Calculated properties

trigonal Sn<sub>3</sub>S<sub>2</sub>Se<sub>4</sub> (P3m1, trigonal) was studied in rVV10, where its softest optical mode frequency at q = 0 (negative if unstable) equals 21.39 cm^-1.
rhombohedral Cu<sub>3</sub>AsSe<sub>3</sub>S (R3m, rhombohedral) (at 4 GPa) was studied in PET-MAD-S 1.6 (machine-learned potential), where its softest optical mode frequency at q = 0 (negative if unstable) equals 62.85 cm^-1.
Within r2SCAN+D3(BJ)-ATM, orthorhombic RbCa<sub>2</sub>TaO<sub>5</sub> (Immm, orthorhombic) is found to have a softest optical mode frequency at q = 0 (negative if unstable) of 97.40 cm^-1, a direction-averaged optical dielectric constant of 3.748 and a directionally averaged long-wavelength refractive index of 1.936.
Within HSE06 hybrid DFT, monoclinic Au<sub>2</sub>AgNiIn<sub>2</sub> (C2, monoclinic) is found to have a softest optical mode frequency at q = 0 (negative if unstable) of 28.95 cm^-1.
Within PET-OMAD-S (machine-learned potential), orthorhombic GaAl<sub>3</sub>AsSb<sub>3</sub> (Amm2, orthorhombic) (at 4 GPa) is found to have a softest optical mode frequency at q = 0 (negative if unstable) of 33.29 cm^-1.
Within SevenNet-l3i5 (machine-learned potential), cubic CrAu<sub>3</sub> (Pm-3m, cubic) is found to have a softest optical mode frequency at q = 0 (negative if unstable) of 53.26 cm^-1.
Within DFT (PBEsol), orthorhombic WPt<sub>2</sub>Ni (Pmmm, orthorhombic) is found to have a softest optical mode frequency at q = 0 (negative if unstable) of 100.0 cm^-1, a dimensionless electron–phonon coupling λ<sub>el</sub>-ph of 0.279 and an electronic mean free path at T = 300 K of 8.802 nm.
KSmSe2 (R-3m) (at 1.5 GPa) was studied in CHGNet 0.3.0 (machine-learned potential), where its softest optical mode frequency at q = 0 (negative if unstable) equals 76.75 cm^-1.
Within r2SCAN meta-GGA, trigonal Ti<sub>6</sub>O (P-31m, trigonal) (+2% uniaxial strain parallel to [11-20]) is found to have a softest optical mode frequency at q = 0 (negative if unstable) of 152.7 cm^-1.
Within DFT (PBEsol), tetragonal SrAuZn<sub>2</sub>Ge (I4mm, tetragonal) is found to have a softest optical mode frequency at q = 0 (negative if unstable) of 65.80 cm^-1, a basal-plane ρ<sub>e</sub>-ph at 300 K of 16.38 micro-ohm cm, a phonon contribution to the c-axis resistivity at 300 K of 9.325 micro-ohm cm, a dimensionless electron–phonon coupling λ<sub>el</sub>-ph of 0.336 and an electronic mean free path at T = 300 K of 11.93 nm.
hexagonal Y<sub>3</sub>AuAl<sub>3</sub>Si<sub>2</sub> (P-62m, hexagonal) was studied in HSE06 hybrid DFT, where its softest optical mode frequency at q = 0 (negative if unstable) equals 82.00 cm^-1.
tetragonal AlB<sub>2</sub>N<sub>2</sub>P (I-4m2, tetragonal) was studied in PET-OMAD-S (machine-learned potential), where its softest optical mode frequency at q = 0 (negative if unstable) equals 292.6 cm^-1.
orthorhombic Mo<sub>3</sub>Ni (Cmmm, orthorhombic) was studied in EAM (force field) (remark: doubtful: it relaxed to a cell whose proportions differ from the given one's by over 8%), where its softest optical mode frequency at q = 0 (negative if unstable) equals 83.08 cm^-1.
Within DFT (PBEsol), trigonal TaWV<sub>2</sub>C<sub>4</sub> (P3m1, trigonal) is found to have a softest optical mode frequency at q = 0 (negative if unstable) of 96.69 cm^-1.
rhombohedral GaAl<sub>2</sub>BAs<sub>4</sub> (R3m, rhombohedral) was studied in DFT (PBEsol), where its softest optical mode frequency at q = 0 (negative if unstable) equals 55.61 cm^-1.
Pt3Ag2Cu (P-3m1) was studied in PET-OMAD-S (machine-learned potential), where its softest optical mode frequency at q = 0 (negative if unstable) equals 31.23 cm^-1.
orthorhombic CdMg<sub>2</sub>S<sub>2</sub>Se (Imm2, orthorhombic) was studied in r2SCAN+D4, where its softest optical mode frequency at q = 0 (negative if unstable) equals 65.89 cm^-1, its direction-averaged optical dielectric constant equals 4.473 and its directionally averaged long-wavelength refractive index equals 2.115.
trigonal Ga<sub>4</sub>In<sub>2</sub>PSb<sub>5</sub> (P3m1, trigonal) (under biaxial strain of -1.2% in the (11-20) plane) was studied in r2SCAN meta-GGA, where its softest optical mode frequency at q = 0 (negative if unstable) equals 25.96 cm^-1.
hexagonal ZnTe (zinc telluride) (P6<sub>4</sub>22, hexagonal) was studied in WC, where its softest optical mode frequency at q = 0 (negative if unstable) equals 34.36 cm^-1.
Within r2SCAN meta-GGA, tetragonal Cu<sub>3</sub>AgCl<sub>4</sub> (I-42m, tetragonal) (under biaxial strain of -1.6% in the (001) plane) is found to have a softest optical mode frequency at q = 0 (negative if unstable) of 10.23 cm^-1.
Within r2SCAN meta-GGA, trigonal Al<sub>4</sub>N<sub>2</sub>PAs (P3m1, trigonal) is found to have a softest optical mode frequency at q = 0 (negative if unstable) of 69.45 cm^-1.
L10 NiFe (P4/mmm, tetragonal) (uniaxial strain ∥ [100]: +3%, transverse dimensions constant) was studied in HSE06 hybrid DFT, where its softest optical mode frequency at q = 0 (negative if unstable) equals 208.4 cm^-1.
Within DFT (PBEsol), TiW2Al2 (P4/mbm) is found to have a softest optical mode frequency at q = 0 (negative if unstable) of 75.11 cm^-1, a basal-plane ρ<sub>e</sub>-ph at 300 K of 61.46 micro-ohm cm, a phonon contribution to the c-axis resistivity at 300 K of 38.61 micro-ohm cm, a dimensionless electron–phonon coupling λ<sub>el</sub>-ph of 0.373 and an electronic mean free path at T = 300 K of 4.817 nm.
Within PET-OMAD-S (machine-learned potential), AlGeSb (R-3m) (remark: metallic, and in good metals electrons carry most of the heat; the lattice part leaves out scattering by electrons, so may be too high) is found to have a softest optical mode frequency at q = 0 (negative if unstable) of 42.17 cm^-1, a directionally averaged lattice thermal conductivity κ<sub>L</sub> at 300 K of 14.06 W/(m·K), a 300 K lattice thermal conductivity (LTC) transverse to the c axis of 14.52 W/(m·K), a c-axis κ<sub>lat</sub> at 300 K of 13.14 W/(m·K) and a Tr(κ<sub>L</sub>)/3 at 300 K with zero isotopic mass variance of 14.50 W/(m·K).